Simulation summary

SrPbHfTiO6 (I-4) by LDA (remark: doubtful: the cell and its end members may not have kept one structure) => alloy formation enthalpy from the I4/m parent compounds Sr<sub>2</sub>HfTiO<sub>6</sub> and Pb<sub>2</sub>HfTiO<sub>6</sub> -0.731 meV/atom